Formula & Symmetry & Functional & Volume per atom [Å3/atom] \\
\hline
TiNi4As2 & P42/mnm & GGA-PBEsol & 12.5 \\